Simulation summary

When the gas-phase reaction GaF(OH)2 → GaF(OH) + OH is calculated with a collision-limit estimate on CCSD(T)//PBE0-D3(BJ) (remark: not checked against measurements), the log10 of the upper limit to the high-pressure-limit rate constant (s⁻¹) at 200 °C is -28.9, the log10 of the upper limit to the high-pressure-limit rate constant (s⁻¹) at 300 °C is -20.7 and the log10 of the upper limit to the high-pressure-limit rate constant (s⁻¹) at 400 °C is -14.9.
When the gas-phase reaction Zr(iBu)(NMe2)3 → Zr(NMe2)3 + iBu is calculated with a collision-limit estimate on r2SCAN-D4//PBE0-D3(BJ) (remark: not checked against measurements), the log10 of the upper limit to the high-pressure-limit rate constant (s⁻¹) at 200 °C is -9.3, the log10 of the upper limit to the high-pressure-limit rate constant (s⁻¹) at 300 °C is -4.2 and the log10 of the upper limit to the high-pressure-limit rate constant (s⁻¹) at 400 °C is -0.5.
When the gas-phase reaction Mo(iBu)Cl5 → MoCl5 + iBu is calculated with a collision-limit estimate on ωB97M(2)//PBE0-D3(BJ) (remark: not checked against measurements), the log10 of the upper limit to the high-pressure-limit rate constant (s⁻¹) at 200 °C is 11.3 and the log10 of the upper limit to the high-pressure-limit rate constant (s⁻¹) at 300 °C is 12.9.
When the gas-phase reaction AgMe → Ag + Me is calculated with a collision-limit estimate on CCSD(T)//PBE0-D3(BJ) (remark: not checked against measurements), the log10 of the upper limit to the high-pressure-limit rate constant (s⁻¹) at 200 °C is -4.5, the log10 of the upper limit to the high-pressure-limit rate constant (s⁻¹) at 300 °C is -0.9 and the log10 of the upper limit to the high-pressure-limit rate constant (s⁻¹) at 400 °C is 1.6.
When the gas-phase reaction Zr(SiH3)Cl3 → ZrCl3 + SiH3 is calculated with a collision-limit estimate on CCSD(T)//PBE0-D3(BJ) (remark: not checked against measurements), the log10 of the upper limit to the high-pressure-limit rate constant (s⁻¹) at 200 °C is -7.3, the log10 of the upper limit to the high-pressure-limit rate constant (s⁻¹) at 300 °C is -2.9 and the log10 of the upper limit to the high-pressure-limit rate constant (s⁻¹) at 400 °C is 0.2.
When the gas-phase reaction Zr(OMe)3(OSiMe3) → Zr(OMe)3 + OSiMe3 is calculated with a collision-limit estimate on ωB97M(2)//PBE0-D3(BJ) (remark: not checked against measurements), the log10 of the upper limit to the high-pressure-limit rate constant (s⁻¹) at 200 °C is -40.5, the log10 of the upper limit to the high-pressure-limit rate constant (s⁻¹) at 300 °C is -29.8 and the log10 of the upper limit to the high-pressure-limit rate constant (s⁻¹) at 400 °C is -22.3.
We ran a collision-limit estimate on CCSD(T)//PBE0-D3(BJ) on the gas-phase reaction AlCl2(dmp) → AlCl2 + dmp (dmp: 3-dimethylaminopropyl) (remark: not checked against measurements) and found that its log10 of the upper limit to the high-pressure-limit rate constant (s⁻¹) at 200 °C is -30.7, its log10 of the upper limit to the high-pressure-limit rate constant (s⁻¹) at 300 °C is -21.6 and its log10 of the upper limit to the high-pressure-limit rate constant (s⁻¹) at 400 °C is -15.3.
We ran a collision-limit estimate on ωB97M-V//PBE0-D3(BJ) on the gas-phase reaction Rh(EtCp)(chd) → Rh(EtCp) + chd (chd: 1,3-cyclohexadiene) (remark: not checked against measurements; unsure, as CCSD(T) disagrees) and found that its log10 of the upper limit to the high-pressure-limit rate constant (s⁻¹) at 200 °C is -13.2, its log10 of the upper limit to the high-pressure-limit rate constant (s⁻¹) at 300 °C is -7.1 and its log10 of the upper limit to the high-pressure-limit rate constant (s⁻¹) at 400 °C is -2.9.
When the gas-phase reaction ZrCl3I → ZrCl3 + I is calculated with a collision-limit estimate on r2SCAN-D4//PBE0-D3(BJ) (remark: not checked against measurements), the log10 of the upper limit to the high-pressure-limit rate constant (s⁻¹) at 200 °C is -19.8, the log10 of the upper limit to the high-pressure-limit rate constant (s⁻¹) at 300 °C is -13.5 and the log10 of the upper limit to the high-pressure-limit rate constant (s⁻¹) at 400 °C is -9.0.
We ran a collision-limit estimate on ωB97M-V//PBE0-D3(BJ) on the gas-phase reaction Ca(acac)2 → Ca(acac) + acac (acac: acetylacetonato) (remark: not checked against measurements) and found that its log10 of the upper limit to the high-pressure-limit rate constant (s⁻¹) at 200 °C is -36.9, its log10 of the upper limit to the high-pressure-limit rate constant (s⁻¹) at 300 °C is -26.9 and its log10 of the upper limit to the high-pressure-limit rate constant (s⁻¹) at 400 °C is -19.8.
When the gas-phase reaction SiMe2F2 → SiMe2F + F is calculated with a collision-limit estimate on ωB97M-V//PBE0-D3(BJ) (remark: not checked against measurements), the log10 of the upper limit to the high-pressure-limit rate constant (s⁻¹) at 200 °C is -57.7, the log10 of the upper limit to the high-pressure-limit rate constant (s⁻¹) at 300 °C is -44.5 and the log10 of the upper limit to the high-pressure-limit rate constant (s⁻¹) at 400 °C is -35.2.
We ran a collision-limit estimate on ωB97M(2)//PBE0-D3(BJ) on the gas-phase reaction Ta(NMe2)3 → Ta(NMe2)2 + NMe2 (remark: not checked against measurements) and found that its log10 of the upper limit to the high-pressure-limit rate constant (s⁻¹) at 200 °C is -21.2, its log10 of the upper limit to the high-pressure-limit rate constant (s⁻¹) at 300 °C is -14.1 and its log10 of the upper limit to the high-pressure-limit rate constant (s⁻¹) at 400 °C is -9.1.
We ran a collision-limit estimate on r2SCAN-D4//PBE0-D3(BJ) on the gas-phase reaction [Ti(OEt)4]2 → 2 Ti(OEt)4 (remark: not checked against measurements) and found that its log10 of the upper limit to the high-pressure-limit rate constant (s⁻¹) at 200 °C is 10.9 and its log10 of the upper limit to the high-pressure-limit rate constant (s⁻¹) at 300 °C is 12.8.
We ran a collision-limit estimate on ωB97M(2)//PBE0-D3(BJ) on the gas-phase reaction [La(iPr)3]2 → 2 La(iPr)3 (remark: not checked against measurements) and found that its log10 of the upper limit to the high-pressure-limit rate constant (s⁻¹) at 200 °C is 1.3, its log10 of the upper limit to the high-pressure-limit rate constant (s⁻¹) at 300 °C is 4.5 and its log10 of the upper limit to the high-pressure-limit rate constant (s⁻¹) at 400 °C is 6.8.
When the gas-phase reaction Bi(hmds)3 → Bi(hmds)2 + hmds (hmds: bis(trimethylsilyl)amido) is calculated with a collision-limit estimate on ωB97M(2)//PBE0-D3(BJ) (remark: not checked against measurements), the log10 of the upper limit to the high-pressure-limit rate constant (s⁻¹) at 200 °C is -1.9, the log10 of the upper limit to the high-pressure-limit rate constant (s⁻¹) at 300 °C is 2.7 and the log10 of the upper limit to the high-pressure-limit rate constant (s⁻¹) at 400 °C is 5.8.
We ran a collision-limit estimate on ωB97M-V//PBE0-D3(BJ) on the gas-phase reaction Mo(O)H4 → Mo(O)H3 + H (remark: not checked against measurements; a structure keeps a stray imaginary mode) and found that its log10 of the upper limit to the high-pressure-limit rate constant (s⁻¹) at 200 °C is -10.9, its log10 of the upper limit to the high-pressure-limit rate constant (s⁻¹) at 300 °C is -5.9 and its log10 of the upper limit to the high-pressure-limit rate constant (s⁻¹) at 400 °C is -2.5.